Simulation summary

amorphous InGaZnO4, O atom (bonded to 1 In, 1 Ga and 1 Zn; to 1 In, 1 Ga and 2 Zn without the defect; 2.64 Å from the defect) at an O vacancy (charge 0; the missing O was bonded to 1 In, 1 Ga and 1 Zn; nearest metals Zn at 1.6 Å, Ga at 1.9 Å, In at 1.9 Å, Ga at 2.6 Å and Ga at 3.0 Å) by HSE06 on r2SCAN geometries (remark: such values missed their lab check; a learned potential made the glass; the sign means little, as η is near 1) => oxygen-17 quadrupolar coupling C_Q 3.38 MHz